{"formula": "scandium monotelluride", "sg": "P63/mmc, No. 194", "xc": "HSE06 with spin-orbit coupling", "momentum-space separation Δk of the Weyl nodes nearest the Fermi energy from HSE06 [Å⁻¹]": 0.00, "log10 of the conduction electron concentration in cm⁻³ at room temperature (HSE06)": 20.82}